We ran r2SCAN, with a core hole on Ti₂CH₂ [P3̄m1] (element: Ti) and found that its mean Ti 2p3/2 BE (with core hole) is 454.42 eV and its range of Ti 2p3/2 core-level binding energies across sites is 0.00 eV.